Simulation summary

At the PBEsol level, NiPd2In3 [P-3m1] shows a density of electronic states g(E) within roughly 0.2 eV on either side of the Fermi level of 0.397 states/eV per atom. According to BLYP, ZrTaN [P4/nmm] has a density of electronic states g(E) within roughly 0.2 eV on either side of the Fermi level of 0.683 states/eV per atom. According to r²SCAN+rVV10, Cr3N2 [R-3m] (-2.4% strain along [1-100], no Poisson relaxation) has a density of electronic states g(E) within roughly 0.2 eV on either side of the Fermi level of 0.670 states/eV per atom, an E(ε) − E(0) of 9.773 meV per atom and a longitudinal stress in uniaxial tension (+) or compression (−) of -15.55 GPa. At the LDA level, Si2S3 [R-3m] shows a density of electronic states g(E) within roughly 0.2 eV on either side of the Fermi level of 0.208 states/eV per atom. According to PBEsol+SOC, Pd2ZrSr [P4/mmm] ((001) biaxial strain, ε = -1.5%) has a density of electronic states g(E) within roughly 0.2 eV on either side of the Fermi level of 0.675 states/eV per atom and an average vF of 3.956 10⁵ m/s. According to LDA, CrY2N [R-3m] ((0001) biaxial strain, ε = +3%) has a density of electronic states g(E) within roughly 0.2 eV on either side of the Fermi level of 1.089 states/eV per atom, an average vF of 2.044 10⁵ m/s, a spin polarization near the Fermi level of -13.84 % and a maximum local spin moment of 3.616 μ_B. According to r2SCAN, Mo2Ti3 [I4/mmm] has a density of electronic states g(E) within roughly 0.2 eV on either side of the Fermi level of 1.490 states/eV per atom, a directionally averaged bare plasma frequency of 5.487 eV, an unscreened plasma energy in the basal plane of 5.675 eV, a free-carrier plasma energy in the c direction of 5.090 eV, a ρ × λ (directional average) of 6.030 10⁻¹⁶ Ω m² and an ab-plane ρ × λ of 5.315 10⁻¹⁶ Ω m². According to PBEsol, BaAuPb3 [I4mm] has a density of electronic states g(E) within roughly 0.2 eV on either side of the Fermi level of 0.367 states/eV per atom, a shear modulus (VRH average) of 9.76 GPa, an isotropic Young's modulus in the Voigt–Reuss–Hill (VRH) scheme of 27.41 GPa, an elastic stiffness coefficient c11 of 57.42 GPa, an elastic stiffness coefficient c12 of 46.56 GPa and an elastic stiffness coefficient c13 of 38.57 GPa.